{"compound": "NiFe3PdCr", "space_group": "R3m", "method": "DFT (PBEsol)", "remark": "doubtful", "density of states within about 0.4 eV of the Fermi level [states/eV per atom]": 0.980, "spin polarisation near the Fermi level [%]": -29.61, "shear modulus (Hill average) [GPa]": 96.79, "Young's modulus (Hill average) [GPa]": 243.2, "largest spin moment on one atom [μB]": 2.615, "Poisson's ratio (Hill average)": 0.256}
{"compound": "Ti3Sc2N4", "space_group": "P-3m1", "method": "PET-OMAD-S (machine-learned potential)", "volume [Å³ per atom]": 11.0}
{"compound": "Ga2SrTe4", "space_group": "I422", "method": "r2SCAN meta-GGA", "remark": "doubtful", "mean electronic relative permittivity": 8.045, "long-wavelength refractive index (mean over directions)": 2.836}
{"compound": "NbTi5N6", "space_group": "P-3m1", "method": "SevenNet-l3i5 (machine-learned potential)", "lowest optical phonon at the zone centre (negative if imaginary) [cm⁻¹]": 94.62}
{"compound": "Ga2NbZr3N2", "space_group": "P3m1", "method": "r2SCAN meta-GGA", "lowest optical phonon at the zone centre (negative if imaginary) [cm⁻¹]": 76.24}
{"compound": "TiMoPtAl3", "space_group": "Amm2", "method": "DFT (PBEsol)", "energy of formation [eV per atom]": -0.58}
{"compound": "AgCa2GaSe4", "space_group": "I-42m", "method": "GW (G₀W₀@HSE06)", "calculated smallest direct gap [eV]": 3.166}
{"compound": "AlGa3N2P2", "space_group": "P3m1", "system": "lattice parameters set to Ga3AlN2As2 values", "method": "optB88-vdW", "density of states within about 0.2 eV of the Fermi level [states/eV per atom]": 0.094}